A Cl atom (bonded to Sn, and to Ir of the surface; one of 2 alike) of intact adsorbed SnCl4 on Ir(111), with a quarter layer of O in fcc hollows (2×2) (coverage 0.98 per nm²) was studied in r²SCAN ΔSCF on r²SCAN+rVV10 geometries (remark: not checked against measurements; at best metastable, as a reacted form is lower), where its Cl 2p3/2 binding energy shift relative to Cl bonded to Sn in gas-phase SnCl4 (work function of the adsorbate-free surface added) equals -2.92 eV, its Cl 2p3/2 BE shift, initial-state part (adsorbate-free surface WF added, reference: Cl bonded to Sn in gas-phase SnCl4) equals -0.11 eV and its Cl 2p3/2 BE shift due to final-state effects, referenced to Cl bound to Sn in SnCl4 vapor (WF of the adsorbate-free surface added to the BE) equals -2.81 eV.
the transition state of the gas-phase protolysis TiCpCl3 + HI → TiCl3I + CpH (singlet-state reaction) was studied in ωB97X-D3(BJ), where its r(H–C) for the bond being formed equals 1.27 angstrom and its Mayer bond order of the developing hydrogen–carbon bond equals 0.51.
An O atom (bonded to 1 In and 2 Ga at 1.87 to 2.11 Å) in amorphous ternary oxide containing indium and gallium in a mole ratio of 1 to 2 (pristine, quenched model 7) was studied in r2SCAN (remark: such values missed their lab check; a learned potential made the glass), where its oxygen-17 quadrupolar coupling C_Q equals 5.17 MHz and its EFG asymmetry parameter η equals 0.73.
Within HISS, an O vacancy with added N near the interface of amorphous HfO2 on amorphous In2O3 (1.0 Å into the amorphous HfO2 from interface 1) (remark: one site in one model; shallow levels aren't counted; the defect moves or rebonds away from this site; includes a wider rearrangement of the stack; a more oxidized form may be more stable) is found to have a stable charge state at the VBM of amorphous In2O3 of 5 e.
Within PBEsol ΔSCF on r²SCAN+rVV10 geometries, a C atom (in C2HF3O2; bonded to 3 F and C) of reacted CF3COOH (turned into C3H4F3O2 (with CH3 from the slab, on Si)) on OSiMe3- and OH-terminated amorphous SiO2 (2.1 and 2.1 per nm², respectively) (adsorbate coverage of 0.69 per nm²) (remark: its lab check passed, but had no case like this; one small patch, and a learned potential made the glass; the surface is metastable, as it has a lower form; other products may be lower) is found to have a C 1s binding energy (referenced to the vacuum level of the adsorbate-free surface, calibrated to one measured line) of 296.82 eV.
Within RPBE on rescaled r²SCAN geometries, the Si-H pair (Si on Mo's site and interstitial H) in Mo (space group Im-3m) (108-site supercell, 2.89 Å apart, sharing 2 host neighbours, H beside 4 Mo) (remark: not checked against measurements) is found to have a binding energy (positive for attraction) of 0.039 eV.
An N atom (bonded to N) of intact adsorbed N2O on hydroxylated (001) surface of monoclinic HfO2 with 7.6 bridging OH groups per nm² (adsorbate coverage of 0.95 per nm²) was studied in r²SCAN ΔSCF on r²SCAN+rVV10 geometries (remark: not checked against measurements; less sure, as electrons probably drifted into a level that the hole pulls down), where its N 1s binding energy shift relative to N bonded to N in gas-phase N2O equals -1.18 eV and its final-state contribution ΔE_final to the N 1s BE shift from N bonded to a neighboring N in gaseous N2O equals -2.00 eV.
Within r2SCAN, a Ga atom (bonded to 4 O; 3.67 Å from the defect) at an O vacancy holding one H (charge +1; as H on metal; the missing O was bonded to 4 In; nearest metals In at 2.0 Å, In at 2.3 Å, In at 2.4 Å, In at 2.5 Å and In at 3.3 Å) in amorphous ternary oxide containing indium and gallium in a mole ratio of 2 to 1 (remark: such values missed their lab check; a learned potential made the glass; includes a lasting rearrangement of the glass) is found to have a NQCC C_Q for Ga-71 of 13.4 MHz and an EFG asymmetry parameter η of 0.43.
Within LAK ΔSCF on r²SCAN geometries, a Ga atom (neighbours O at 1.81, 1.82, 1.82 and 1.85 Å; nearest metal Zn at 3.14 Å) in amorphous Ga-Zn oxide (Ga:Zn = 2:1) (defect-free, quenched sample 5) (remark: not checked against measurements; a learned potential made the glass) is found to have a core-electron binding energy shift ΔCEBE of Ga 2p from the Ga mean in the defect-free film of -0.30 eV.
Within r2SCAN, 4H-SiC (P63mc) with Pb on 6.25% of the Si sites (3.0×10²¹ cm⁻³) (periodic array of neutral dopants, site beside 4 C (hexagonal), at the undoped r2SCAN lattice, site symmetry 3m, no spin-orbit coupling) (remark: not checked against measurements; another form is close in energy, and other methods may prefer it) is found to have a scattering potential of the dopant for conduction electrons (product of cell volume and r.m.s. matrix element, wave vector change 1.18 Å⁻¹, 0.00 eV from the band edge) of 35 eV Å³.
Sn on C's site next to interstitial C in C (space group Fd-3m) (in its lowest form at each charge) was studied in HSE06 (remark: depends on the cell's size), where its P_min (q = -1, EF at VBM), lowest principal value of the elastic dipole tensor Pij (P > 0 for expansion) equals 54.4 eV, its elastic dipole tensor, middle principal component, q = -1, EF at VBM, positive if the defect expands the lattice equals 66.5 eV and its highest principal component of the elastic dipole tensor, P_max (charge state -1, Fermi level at the valence band maximum, positive for expansion of the host) equals 115.8 eV.
Within r²SCAN+rVV10//rev-vdW-DF2, the reaction Rh(acac)(cod)* → Rh(cyclo[CH2CH2CHCHCH2CHCHCH])(acac)* + H* on Rh(211) precovered with 7.9 O per nm² (1.78 nm² cell, acac: acetylacetonate, cod: 1,5-cyclooctadiene) (remark: the same calculation in rev-vdW-DF2 missed its lab check on clean surfaces' barriers; the surface itself rearranges; the barrier may be too high, as the path starts above the reactants' lowest state; the slab's lower magnetic state isn't used) is found to have an Ea from the adsorbed reactant of 1.19 eV.
The band of the rock of CH3 bonded to Si (the highest in wavenumber of 3 such; 2 modes per cell) at the reacting site before the step O-H* + O-SiMe2(NMe2)* → (O)2SiMe2* + HNMe2 (earlier: SiMe2(NMe2)2 binds at O-H and loses NMe2 as HNMe2) on a-InGaZnO4 (6.9 OH/nm²) (simulation cell of 1.2 nm²) was studied in r²SCAN+rVV10 (remark: such values missed their lab check in r2SCAN+rVV10; one small patch, and a learned potential made the glass), where its harmonic wavenumber of the lowest mode in the band equals 820 cm^-1 and its harmonic vibrational frequency of the band's highest mode equals 848 cm^-1.
Within HSE06, the Ca_Ga-V_Ga associate in β-gallium oxide (space group C2/m, No. 12) (Ga sites with 4 O ligands, mean bond length 1.84 Å, and 4 O ligands, mean bond length 1.84 Å, net spin moment 3 μB when the charge is +3 and 4 μB when it is +2) (remark: it has rearranged away from the named sites; the same atoms are lower as another defect; the spin is unsure; one charge is never the lowest (negative U)) is found to have a configuration-coordinate difference ΔQ between the q = +3 and q = +2 equilibrium geometries of 4.36 amu^½ Å and a largest atomic displacement between the +3 and +2 charge states of 0.69 angstrom.
A surface N atom (bonded to 2 H, and to O of the adsorbate; donating an H bond to N; 0.6 Å above the adsorbate-free surface's top heavy atom) beside reacted O3 (split into H2NO (with NH2 from the slab, with no bond to the surface) and O2 (on Si)) on β-Si3N4(10-10) surface with 4.5 NH2 and 4.5 NH groups per nm² (adsorbate coverage of 0.76 per nm²) was studied in HSE06 ΔSCF on r²SCAN+rVV10 geometries (remark: its lab check passed, but had no case like this; other products may be lower; less sure, as electrons probably drifted into a level that the hole pulls down), where its N 1s binding energy (referenced to the vacuum level of the adsorbate-free surface, calibrated to one measured line) equals 405.24 eV and its N 1s core-level shift with respect to the substrate line equals 3.84 eV.
The removal of one surface atom as Ru(g) on I/Ru(10-10) with 2.2 I atoms nm⁻² adsorbed on the originally clean surface (cell area 0.92 nm²) was studied in rev-vdW-DF2//r²SCAN+rVV10 (remark: not checked against measurements; an upper bound; its electronic state is in doubt; r2SCAN+rVV10's magnetism here may be an artefact), where its energy required for removal at the least strongly held site found, any ligands being taken from the surface equals 8.25 eV.
Within r²SCAN + Kubo-Greenwood on PBEsol geometries, a-Ru54Mo36N10 (quenched from the melt, no thermal motion) (remark: this method missed its lab check on glasses; a learned potential made the glass) is found to have a ρ(T → 0) of 117 μΩ-cm.
Within r²SCAN+rVV10, the initially bare anatase TiO2(001) surface at an adsorbed HCl coverage of 10.9 nm⁻² (cell area 1.28 nm²) (remark: a rebuilt layer, which a real surface needn't reach; the starting surface has a lower form) is found to have a mean Bader charge on the unmodified surface, lifted Ti bonded to 4 added Cl of 2.29 e, an average Bader charge after modification on lifted surface Ti bonded to 4 added Cl of 2.16 e, a mean d(Ti–O) of intact back bonds before modification (lifted surface Ti bearing 4 added Cl) of 1.968 angstrom and an average length of the remaining back bonds to O on the modified surface, for lifted surface Ti binding 4 added Cl of 2.125 angstrom.
Zn on Ga's site next to interstitial H in zinc-blende GaP (space group F-43m) (charge -1, spin 1/2, about Cs symmetry, nucleus: P with 4 Ga at 2.36 to 2.38 Å, 2.38 Å from the atom with the most spin, mean of 2 alike) was studied in DD-PBE0 on HSE06 geometries (remark: this charge is never the stable one), where its N↑ − N↓ in the atom's Voronoi cell equals 0.037 electrons.
Au diffusing by the vacancy mechanism in MoC (molybdenum monocarbide) (space group P-6m2, No. 187) (substitutional on the C site, paired with V_C) was studied in RPBE on r²SCAN geometries (remark: not checked against measurements; the host rearranges differently round the pair and the lone vacancy), where its solute–vacancy binding energy (positive = attractive) equals 0.80 eV.
Within PBEsol, diffusion of the interstitial H along the coincidence interface of Si-terminated CoSi2(111) with Ti(0001) (commensurate 7:12 supercell, rotated 10.9°, with Ti strained -2.2%/-2.2%) (remark: the same calculation in r2SCAN missed its lab check; an idealized interface; the defect probably lies lower away from the interface; not relaxed in its magnetic state; the interface was relaxed in a higher electronic state) is found to have a ΔEm ([-101]) of 0.85 eV, a ΔEm ([1-21]) of 0.85 eV, a minimum migration barrier over directions, relative to the bulk value of 0.54 eV and a migration barrier in the easiest direction minus the bulk's, plus the segregation energy of -0.84 eV.
Within r2SCAN, a Zn atom (neighbours O at 1.93, 1.94 and 1.97 Å; H at 1.67 Å; nearest metal Zn at 2.72 Å; 1.67 Å from the defect) at an O vacancy holding two H (charge 0; as two H on metals; the missing O was bonded to 3 In; nearest metals In at 1.9 Å, In at 2.3 Å, In at 2.4 Å, Zn at 3.2 Å and Zn at 3.3 Å) in amorphous ternary oxide containing indium and zinc in a mole ratio of 1 to 1 (remark: not checked against measurements; a learned potential made the glass; includes a lasting rearrangement of the glass; with the core hole its sign may differ) is found to have a Zn 1s binding energy shift in the initial-state approximation, relative to the Zn mean in the pristine film of 0.14 eV and an initial-state contribution to the Zn 1s binding energy shift, referenced to the same atom with no defect present of -0.21 eV.
NbN (niobium nitride) (space group Fm-3m, No. 225) (tensile axis ∥ [210], all other σij = 0) was studied in PBEsol (remark: not checked against measurements; in r2SCAN the structure is unstable, or nearly so, even before it's strained; earlier instabilities weren't tested), where its ε_eng at peak tensile stress equals 6.6 %.
Within r2SCAN, an O atom (bonded to 2 In and 1 Zn; to 3 In and 1 Zn without the defect; 1.77 Å from the defect) at interstitial H (charge +1; as a hydroxyl; nearest metals Zn at 2.4 Å, In at 2.6 Å, In at 2.7 Å, In at 2.7 Å and Zn at 3.0 Å) in amorphous ternary oxide containing indium and zinc in a mole ratio of 2 to 1 (remark: not checked against measurements; a learned potential made the glass; includes a lasting rearrangement of the glass; without the cell's charged background, about 0.2 eV higher per unit of positive charge; with the core hole its sign may differ) is found to have an O 1s binding energy shift in the initial-state approximation, relative to the O mean in the pristine film of -0.27 eV and an initial-state contribution to the O 1s binding energy shift, referenced to the same atom with no defect present of -0.51 eV.
Within HSE06 ΔSCF on r²SCAN+rVV10 geometries, a surface O atom (bonded to H and 2 Al, and to Hf of the adsorbate; donating an H bond to O; 1.3 Å below the adsorbate-free surface's top heavy atom) beside intact adsorbed Hf(OiPr)4 on amorphous Al2O3 with 7.2 OH per nm² (coverage 0.45 per nm²) (remark: its lab check passed, but had no case like this; one small patch, and a learned potential made the glass; the surface is metastable, as it has a lower form) is found to have an O 1s binding energy (referenced to the vacuum level of the adsorbate-free surface, calibrated to one measured line) of 537.11 eV and an O 1s core-level shift with respect to the substrate line of 1.12 eV.
One impact of a neutral 50 eV Ar atom on clean Cu(111) (55° off-normal incidence, aimed along a line 1.03 Å from one top-layer Cu atom and 1.82 Å from another, substrate temperature 0 K, depths relative to the highest substrate atom, negative above it) was studied in r²SCAN molecular dynamics (remark: one trajectory, not a mean), where its instantaneous projectile kinetic energy (t = 100.5 fs) equals 36.23 eV.
a 2-atom Cu cluster on Si(111), with one CH3 on each top Si atom (lowest form found, unreacted with the surface) was studied in r²SCAN+rVV10 (remark: this method missed its lab check; an atom lies within the surface; may include a change of the surface itself; the lowest form lies wholly beneath the top layer; a much lower form may have been missed; the flat form isn't level), where its Eb/n relative to isolated adatoms (positive = attractive) equals 0.03 eV, its adatom detachment energy (one atom, final state an isolated adatom) equals 0.05 eV, its E_form per atom (vs. bulk metal) equals 1.85 eV and its per-atom atomisation energy of the adsorbed cluster into gas-phase atoms, leaving the clean slab equals 2.29 eV.
Within r2SCAN, ZrO2 (space group Pca21) (polar orthorhombic structure, axes b < c < a, in tension along [100], other stresses relaxed) is found to have a deformation energy ΔE at 5.6% strain in tension of 25.4 meV atom⁻¹, a deformation energy ΔE at 6.2% strain in tension of 25.2 meV atom⁻¹ and a deformation energy ΔE at 7.5% strain in tension of 24.1 meV atom⁻¹.
Within RPBE at r²SCAN's lattice, the B_Al-V_N associate in AlN (aluminum nitride) (charge +1, Cs symmetry, local vibrational mode: the highest of 2) (remark: may lie within the host's longitudinal optical band) is found to have an ω_harm of 964 cm^-1.
Ordered C-for-Ge substitution (1 per 16 Ge sites) in Ge (germanium) (space group Fd-3m, No. 227) (Ge15C (F-43m), uncharged cell, pure shear stress on (111) along [11-2], other stresses zero) was studied in r2SCAN (remark: not checked against measurements; earlier instabilities weren't tested), where its ideal shear strength τ_max (first peak of true stress vs. strain) equals 6.05 GPa, its critical engineering shear strain at the stress peak equals 28 % and its change in ideal shear strength relative to the pure host equals -2.3 %.
Within ωB97M-V//ωB97X-D3(BJ), the gas-phase dissociative ionization e⁻ + PH2(hmds) → PH(hmds) + H⁺ + 2 e⁻ (hmds: bis(trimethylsilyl)amido) (remark: not checked against measurements) is found to have a thermochemical threshold at 0 K of 16.63 eV.
LiF (lithium fluoride) (space group Fm-3m, No. 225) (under (110)[1-10] shear, all other stress components relaxed) was studied in r2SCAN, where its modulus of rigidity at low strain equals 47 GPa.